Simulation summary

Crystal & System & Theory & Remark & ⁷¹Ga quadrupolar coupling constant C_Q [MHz] \\
\hline
amorphous-phase InGaZnO$_4$ & Ga atom (bonded to 4 O; 3.49 Å from the defect) at an O vacancy (charge 0; the missing O was bonded to 3 In; nearest metals In at 1.7 Å, In at 1.8 Å, In at 2.1 Å, Zn at 3.1 Å and In at 3.2 Å) & HSE06 on r2SCAN geometries & such values missed their lab check; a learned potential made the glass & -16.1 \\